Simulation summary

compound  symmetry  system  theory  remark  result
reaction Ru(hfac)2(CO)2* + O* → Ru(CF3C(O)CC(CF3)O)(hfac)(CO)2* + OH* on Ru(0001) precovered with 5.0 O per nm²  -  1.59 nm² cell, hfac: hexafluoroacetylacetonate  r²SCAN+rVV10//rev-vdW-DF2  the same calculation in rev-vdW-DF2 missed its lab check on clean surfaces' barriers; the clean surface's cell may differ in width  change in transition-state energy from the clean surface, with both energies relative to the gas 1.33 eV
hydroxylated (001) face of monoclinic-phase HfO2 bearing 7.6 bridging OH groups per square nanometer  -  Cl atom (in Cl5Si2; bonded to Si; Cl-Si 2.04 Å; one of 2 alike) of the adsorbed product of the step O-H* + Si2Cl6 → O-Si(SiCl3)Cl2* + HCl (SiCl3 = trichlorosilyl), surface coverage 0.95 nm⁻²  HSE06 ΔSCF on r²SCAN+rVV10 geometries  its lab check passed, but had no case like this; the product may have lower forms  binding energy E_b of the chlorine 2p3/2 level with respect to the vacuum level of the surface without adsorbates (calibrated to one measured line) 204.59 eV
AlRh  Pm-3m  Y diffusion by exchange with a vacancy, Rh-site substitutional–vacancy pair, vacancy also on the Rh site  r²SCAN  not checked against measurements; may not be converged with the cell's size  E_b(solute–vacancy), with E_b > 0 for attraction 0.38 eV
NbSi2  P6_222  B bound to the Nb vacancy, B adjacent to 4 Si  RPBE on rescaled r²SCAN geometries  not checked against measurements  ZPE-uncorrected E_bind(B_i–vacancy) with attraction taken as positive 0.52 eV; B–vacancy binding energy (relative to interstitial B, positive for attraction, with r2SCAN ZPE correction) 0.51 eV
amorphous Ga-Zn oxide (Ga:Zn = 2:1)  -  Ga atom (bonded to 4 O; 2.50 Å from the defect) at an O vacancy holding one H (charge -1; as H on metal; the missing O was bonded to 2 Ga and 1 Zn; nearest metals Ga at 1.7 Å, Zn at 2.0 Å, Ga at 2.5 Å, Zn at 3.0 Å and Ga at 3.1 Å)  r²SCAN  such values missed their lab check; a learned potential made the glass; metals trap two of the electrons  ⁷¹Ga C_Q 31.1 MHz; η_Q 0.79
otherwise H-terminated Si(111)  -  gain peak (mostly the symmetric Si-H stretch of SiH2 bonded to Cl and Si) in the infrared difference spectrum (after less before, reacting groups only, field normal to the surface, 20 cm-1 line width) of the step SiH2Cl2(g) → SiH2Cl* + Cl* (at two neighbouring top atoms (bare Si and bare Si)), cell covering 1.2 square nanometres  r²SCAN+rVV10  not checked against measurements; the product may have lower forms  IR intensity increase ΔI per cell, as one line of the same peak height 5.3 km/mol
α-cristobalite SiO2(101) with a single-silanol surface concentration of 4.9 × 10¹⁴ cm⁻²  -  reaction Ge-O-H* + ZnEt2 → Ge-O-ZnEt* + C2H6 (next cycle's ligand exchange; following O-H* + GeCl4 → O-GeCl3* + HCl and then O-GeCl3* + H2O → O-GeCl2(OH)* + HCl and then O-GeCl2(OH)* + H2O → O-GeCl(OH)2* + HCl and then O-GeCl(OH)2* + H2O → O-Ge(OH)3* + HCl; the grafted Ge is bonded to one O of the surface), calculated in a cell of 1.63 square nanometers  r²SCAN+rVV10  -  saddle-point distance R(H···C) of the bond formed in the reaction 1.44 Å; saddle-point distance R(Zn···O) of the bond formed in the reaction 2.20 Å; saddle-point distance R(O···H) of the bond broken in the reaction 1.23 Å; saddle-point distance R(Zn···C) of the bond broken in the reaction 2.11 Å; lower bound on the magnitude of the TS imaginary frequency 1062 cm-1
alpha-Al2O3  R-3c  Mg on Al's site next to Mg on Al's site, charge -1, spin 1/2, about C1 symmetry, nucleus: Mg with 6 O at 1.91 to 2.29 Å, part of the defect, 2.29 Å from the atom with the most spin  HSE06  -  magnesium-25 quadrupole coupling constant eQV_zz/h 9.01 MHz; quadrupolar asymmetry parameter η_Q 0.25; Voronoi spin population of the atom 0.004 electrons; atomic s spin population ρ_s (PAW sphere) -0.001 electrons; d-projected spin magnetization within the atom's PAW sphere 0.001 electrons
reaction Al(CH3)2Cl* → Al(CH3)Cl* + CH3* on Al-terminated γ-TiAl(110) precovered with 8.8 Cl per nm²  -  1.37 nm² of surface per periodic cell  harmonic transition-state theory on rev-vdW-DF2  this method missed its lab check on clean surfaces' barriers; the surface itself rearranges; the layer rearranges into a lower form than its reference; an adsorbed state may be short-lived; the layer has a lower arrangement that the search missed; the barrier may be far too high, as the path may not begin at the reactant's lowest pose; the saddle has no imaginary mode on a rigid slab; counts from the reactant's rearranged layer; the top may be too high, as its layer is in a higher form than the reactant's; the search may have missed a lower arrangement of the layer; may include a further rebuilding of the surface; the layer is metastable; the saddle is mainly another motion than the bond's breaking; may be too fast, as any rise to the separated fragments isn't counted  log10 of the forward rate constant in s⁻¹ at 200 °C -8.7; log10 of the forward rate constant in s⁻¹ at 300 °C -5.5; log10 of the forward rate constant in s⁻¹ at 400 °C -3.3
N-incorporated SiO2 on the polar surfaces of 4H-SiC  -  Si atom (bonded to 2 O at 1.62 to 1.63 Å and 2 N at 1.67 to 1.92 Å; 2.5 Å from the defect's centre; 1.7 Å into the amorphous SiO2 from the interface at the Si face (0001) of 4H-SiC) at an O vacancy (charge +2; 3.9 Å into the amorphous SiO2 from the interface at the Si face (0001) of 4H-SiC) in a stack  HSE06 ΔSCF  atoms' shifts narrowly missed their lab check; one small model of the interface; the frozen core made Si's shifts 12% too large in test molecules; not converged with the cell's size  Si 2p binding energy shift with respect to the same atom without the defect 1.32 eV
Al3Y  P6_3/mmc  O interstitial defect neighboring the Al vacancy, in a hole beside the vacant site  r²SCAN  not checked against measurements  formation energy relative to the most stable O site in the extreme Al-rich limit, where a native defect has zero formation energy 1.58 eV; formation energy relative to the most stable O site in the extreme Y-rich limit, where a native defect has zero formation energy 0.40 eV; defect formation energy relative to the lowest-energy O site, with chemical potentials halfway between their extremes 0.99 eV
Al_Ge in a puckered GeS single layer without substrate  -  -  rev-vdW-DF2  not checked against measurements  formation energy when neutral (from fcc Al and diamond-structure Ge) -0.56 eV